Task: estimate the HSE06-D3(BJ)//r2SCAN+rVV10 result for the reaction O-Fe(acac)2* + H2O → O-Fe(OH)(acac)* + Hacac (co-reactant's ligand exchange; following O-H* + Fe(acac)3 → O-Fe(acac)2* + Hacac; the grafted Fe is bonded to one O of the surface) on hydroxylated α-cristobalite SiO$_2$(101) with 4.9 single silanols per nm² (cell cross-section 1.63 nm² parallel to the surface) (remark: r2SCAN+rVV10 missed its lab check on barriers; a higher saddle may lie on the way; a lower path may exist).
Answer: activation barrier (from the adsorbed state) 1.00 eV, transition-state energy (relative to the separated reactants) 0.21 eV, reverse barrier (from the adsorbed products) 0.08 eV and overall barrier (largest rise from any state to a later one, desorption included) 1.55 eV